DFT results

bond scission in SiHCl2* yielding SiHCl* + Cl* on hexagonal MoSi2(10-11) terminated by Si atoms by rev-vdW-DF2 => dTS(Cl-Si), breaking bond 2.29 Å, transition-state imaginary-mode wavenumber with immobile slab atoms, sign dropped 22 1/cm, net QTAIM charge on the adsorbate in the transition state -0.39 e, ZPE correction to Ea,fwd -0.01 eV